compound  space group  case  functional  magnetic moment [μB per atom]  expt.
Sr2RuSnO6  I4/m  +1.6% uniaxial strain along [001], other dimensions held  PBEsol  0.20  -
VTiO3  Pm-3m  at 4 GPa  LDA  0.60  -
KYMo₂O₆  P6̄m2, #187  -  PBE  0.20  -
HfTiTa₂O₈  C222, #21  -  HSE06  0.07  -
Eu₃GaO  Pm3̄m, #221  -  PW91  4.40  -
LaCoPdSi2  I-4m2  -  PBE  0.23  -
CoRh₂  Fm3̄m, #225  -  optB88-vdW  0.97  -
Fe5Ni3  C222  +1% biaxial strain in the (001) plane  PBEsol  1.82  unstrained Fe0.625Ni0.375 (alloy): saturation moment per atom 1.914 μB (2 K, mean moment, mainly fcc)
PbFeZr₂O₆  P4/mmm, #123  -  PBEsol  0.40  -
Co₂NI  P3m1, #156  -  PBE  0.00  -
Co₃GeSi₂  Cmmm, #65  -  LDA  0.17  -
Fe₂Ni  Fd3̄m, #227  -  PBE  1.65  -
YRu₃SnSi  P6̄m2, #187  -  PBEsol  0.06  -
Gd₃SbO₇  Cmcm, #63  -  PBE+U  0.00  -
KFeSe₂  C2/c, #15  +1.5% (001) biaxial strain, out-of-plane dimension fixed  LDA  0.00  -
FeSb  Cmcm  +1% biaxial strain in the (001) plane  rSCAN  0.00  -
Ni₃Au  Fm3̄m, #225  -  r²SCAN+rVV10  0.47  Ni0.75Au0.25 (alloy, Fm-3m): saturation moment per atom 0.32 μB (quenched solid solution, from saturation magnetisation extrapolated to 0 K)
NiPSe3  R3  -  LDA  0.00  -
MgMn₄S₆  R3̄, #148  biaxially strained by -2.4% in the (0001) plane  PBEsol  0.03  -
ZnNiSi2O6  C2/c  -  PBEsol  0.20  -
VSnS₄  C2/m, #12  -  PBE+D3(BJ)  0.12  -
CuIn2SnO6  P-6m2  +1% biaxial strain in the (0001) plane, other dimensions held  PBEsol  0.10  -
W₄MnFeB₄  P4/m, #83  -  PBE  0.38  -
HfTi2TaO8  Pm  on the lattice of HfTi2VO8  HSE06  0.08  -